Calculations on Co6Ga4SnGe3 (C2) with PBEsol+DMFT yield a calculated bandgap energy of 0.00 eV. With HSE03, we obtain for ZrNbTe4 (C2/m) a density of states within about 0.4 eV of the Fermi energy of 0.476 states/eV per atom. With DFT (PBEsol), we obtain for the (11-20) surface of VO (R-3m) (6.6 Å film) (remark: doubtful) an electron work function of 3.67 eV. Calculations on Sc4Ir2Rh (R-3m) with HSE06 hybrid DFT yield a calculated bandgap energy of 0.00 eV. With DFT (PBEsol), we obtain for Pt-site Cu (Cu(Pt)) (site 1 of 3) in PtPdSi (Pm) (1 in 12) a density of states within about 0.4 eV of the Fermi energy of 0.181 states/eV per atom. Calculations on a neutral Rh vacancy (site 4 of 4) in Ru2Rh9Pt (P4/mmm) (48-atom cell, from the pure elements) with r²SCAN+D3(BJ) yield a defect formation energy of 2.03 eV. Calculations on a (110)-oriented MgVO3 surface (Cmcm) (4.7 Å film) with DFT-LDA yield a largest local magnetic moment (spin contribution) of 0.782 Bohr magnetons. With r2SCAN meta-GGA, we obtain for ZrTi3Nb2Sb2 (I4mm) a density of states within about 0.4 eV of the Fermi energy of 0.732 states/eV per atom, a GH of 66.67 GPa, an E_Hill of 171.2 GPa, an E_mix (ref. Ti2NbSb and Zr2NbSb, both P4/mmm) of 26.43 meV per atom, a Poisson's ratio (Voigt–Reuss–Hill average) of 0.284 and a longitudinal sound velocity vl (polycrystalline) of 5.503 km/s.